Task: estimate the r²SCAN result for monoclinic ScSn<sub>3</sub>C<sub>3</sub>N (space group Pm).
Answer: hole mass (harmonic mean over directions) 0.331 m_e

Q: What does r²SCAN give for tetragonal InGa<sub>3</sub>P<sub>2</sub>As<sub>2</sub> (space group P-4m2)?
A: The elastic Debye temperature is 352.9 K.